First-principles data

| crystal | system | theory | result |
|---|---|---|---|
| first transition state for cleavage of the Ge–Sn bond in the GeSn cluster model GeF3-SnH3 by HF2⁻ in aqueous solution | 3 further explicit waters, etchant at 1 mol/L, associative path; at this point: Ge-F forms and H transfer | ωB97M-V/SMD//B3LYP-D4 | Ge-Sn WBO (bond to leaving group) 0.84; IAO net charge q(Ge) of the central atom 1.35 e; q_IAO(leaving Sn) 0.65 e; Wiberg bond index of the forming Ge–F bond 0.16 |
| intermediate state in Ge-Sn bond cleavage by HF(aq) in GeSn modeled as the cluster GeH3-SnH3 | 3 further explicit waters, etchant at 1 mol/L, direct path with no adduct; at this point: with the bond broken and a new group on the center | ωB97M-V/SMD//B3LYP-D4 | Ge-Sn WBO (bond to leaving group) 0.14; IAO net charge q(Ge) of the central atom 0.69 e; q_IAO(leaving Sn) 0.11 e; bond order (Wiberg) of the new Ge–F linkage 0.33 |